Calculations on MgCs2SiTe4 in #121 with r²SCAN (remark: without LO-TO splitting) yield a highest phonon wavenumber at q = 0 (without LO–TO splitting) of 351 cm^-1.
With GGA-PBEsol, we obtain for NbAlO4 in #18 (remark: without LO-TO splitting) a highest phonon wavenumber at q = 0 (without LO–TO splitting) of 820 cm^-1.
Calculations on Ga2Li2Se3Te in #5 (-1% isotropic strain within the (010) plane) with GGA-PBEsol (remark: without LO-TO splitting) yield a highest phonon wavenumber at q = 0 (without LO–TO splitting) of 349 cm^-1.
Calculations on MgZr2C in P63/mmc with MACE-MPA-0 (machine-learned potential) (remark: without LO-TO splitting) yield a highest phonon wavenumber at q = 0 (without LO–TO splitting) of 460 cm^-1.
Calculations on Ta2Se in #129 (+3% (001) biaxial strain, out-of-plane dimension fixed) with r2SCAN+D3(BJ) (remark: without LO-TO splitting) yield a highest phonon wavenumber at q = 0 (without LO–TO splitting) of 219 cm^-1.
With GAM, we obtain for VGaO4 in #82 (P = 2 GPa) (remark: without LO-TO splitting) a highest phonon wavenumber at q = 0 (without LO–TO splitting) of 889 cm^-1.
Calculations on SrPtSi3 in I4mm (at 5 GPa) with MACE-MPA-0 (machine-learned potential) (remark: without LO-TO splitting) yield a highest phonon wavenumber at q = 0 (without LO–TO splitting) of 358 cm^-1.
Calculations on AuLa2 in #164 (constrained to the La2Ir lattice) with PET-OMat-S (machine-learned potential) (remark: without LO-TO splitting) yield a highest phonon wavenumber at q = 0 (without LO–TO splitting) of 120 cm^-1.
Calculations on AuCaB in #187 with LDA (remark: without LO-TO splitting) yield a highest phonon wavenumber at q = 0 (without LO–TO splitting) of 427 cm^-1.
Calculations on RuMo2 in #164 with GGA-PBEsol (remark: without LO-TO splitting) yield a highest phonon wavenumber at q = 0 (without LO–TO splitting) of 233 cm^-1.
With Stillinger-Weber (force field), we obtain for Hg4Se3Te in Pmm2 (remark: without LO-TO splitting) a highest phonon wavenumber at q = 0 (without LO–TO splitting) of 213 cm^-1.
Calculations on ilmenite-type ZnGeO3 in #148 (+2.4% (0001) biaxial strain, out-of-plane dimension fixed) with GGA-PBEsol (remark: without LO-TO splitting) yield a highest phonon wavenumber at q = 0 (without LO–TO splitting) of 638 cm^-1.
Calculations on Al5N2P3 in #160 with HSE (remark: without LO-TO splitting) yield a highest phonon wavenumber at q = 0 (without LO–TO splitting) of 760 cm^-1.
With HSE, we obtain for Ba2IrO4 in I4/mmm (-1.5% uniaxial strain along [110], other dimensions held) (remark: without LO-TO splitting) a highest phonon wavenumber at q = 0 (without LO–TO splitting) of 627 cm^-1.
With r2SCAN+D3(BJ), we obtain for InHBr2 in #194 (remark: without LO-TO splitting) a highest phonon wavenumber at q = 0 (without LO–TO splitting) of 959 cm^-1.
Calculations on CuCaN in #131 with GGA-PBEsol (remark: without LO-TO splitting) yield a highest phonon wavenumber at q = 0 (without LO–TO splitting) of 746 cm^-1.
Calculations on Zn3Cd2MgSe6 in #156 with r²SCAN (remark: without LO-TO splitting) yield a highest phonon wavenumber at q = 0 (without LO–TO splitting) of 319 cm^-1.
Calculations on NbP2 in #12 with PET-OMat-S (machine-learned potential) (remark: without LO-TO splitting) yield a highest phonon wavenumber at q = 0 (without LO–TO splitting) of 392 cm^-1.
With MACE-MPA-0 (machine-learned potential), we obtain for CuY2O2 in #139 (constrained to the Y2AuO2 lattice) (remark: without LO-TO splitting) a highest phonon wavenumber at q = 0 (without LO–TO splitting) of 473 cm^-1.
Calculations on V3Ba2O9 in #4 with r²SCAN (remark: without LO-TO splitting) yield a highest phonon wavenumber at q = 0 (without LO–TO splitting) of 948 cm^-1.
With HSE, we obtain for Cu2OSe in #122 (remark: without LO-TO splitting) a highest phonon wavenumber at q = 0 (without LO–TO splitting) of 435 cm^-1.
Calculations on SnHgS2 in R-3m with N12 (remark: without LO-TO splitting) yield a highest phonon wavenumber at q = 0 (without LO–TO splitting) of 350 cm^-1.
Calculations on Pt4Mo in #87 with HSE (remark: without LO-TO splitting) yield a highest phonon wavenumber at q = 0 (without LO–TO splitting) of 177 cm^-1.
Calculations on WMoS4 in P-6m2 with PET-OMAD-S+D3(BJ) (machine-learned potential) (remark: without LO-TO splitting) yield a highest phonon wavenumber at q = 0 (without LO–TO splitting) of 468 cm^-1.
Calculations on SnCdLi2Te3Se in #8 with PET-MAD-S 1.6 (machine-learned potential) (remark: without LO-TO splitting) yield a highest phonon wavenumber at q = 0 (without LO–TO splitting) of 351 cm^-1.
With GGA-PBEsol, we obtain for ordered Sn0.5Ge0.5 in #24 (remark: without LO-TO splitting) a highest phonon wavenumber at q = 0 (without LO–TO splitting) of 243 cm^-1.
With r²SCAN, we obtain for CsSbCl6 in #148 (remark: without LO-TO splitting) a highest phonon wavenumber at q = 0 (without LO–TO splitting) of 323 cm^-1.
With GGA-PBEsol, we obtain for VZrHfN3 in #186 (remark: without LO-TO splitting) a highest phonon wavenumber at q = 0 (without LO–TO splitting) of 676 cm^-1.
With PET-OMat-S (machine-learned potential), we obtain for LiIn4I5 in #166 (remark: without LO-TO splitting) a highest phonon wavenumber at q = 0 (without LO–TO splitting) of 204 cm^-1.
With r²SCAN, we obtain for Ir4Ti3HfY2 in #21 (uniaxial strain ∥ [100]: -1.6%) (remark: without LO-TO splitting) a highest phonon wavenumber at q = 0 (without LO–TO splitting) of 332 cm^-1.
With r²SCAN, we obtain for Rh2RuTi3 in #123 (remark: without LO-TO splitting) a highest phonon wavenumber at q = 0 (without LO–TO splitting) of 277 cm^-1.
With GFN1-xTB (tight binding), we obtain for Al2GaBP4 in #160 (remark: without LO-TO splitting) a highest phonon wavenumber at q = 0 (without LO–TO splitting) of 638 cm^-1.